Calculations on amorphous Ge0.19Te0.47Se0.34 with r2SCAN+rVV10 (remark: a learned potential made the glass) yield a harmonic cV at 100 K of 0.188 J g⁻¹ K⁻¹, a harmonic cV at 150 K of 0.215 J g⁻¹ K⁻¹, a harmonic cV at 200 K of 0.228 J g⁻¹ K⁻¹, a harmonic cV at 250 K of 0.234 J g⁻¹ K⁻¹, a harmonic cV at 300 K of 0.238 J g⁻¹ K⁻¹ and a harmonic cV at 400 K of 0.242 J g⁻¹ K⁻¹.
Calculations on amorphous Hf0.78Ta0.22O2.11 with r2SCAN+rVV10 (remark: a learned potential made the glass) yield a harmonic cV at 500 K of 0.324 J g⁻¹ K⁻¹ and a harmonic cV at 600 K of 0.335 J g⁻¹ K⁻¹.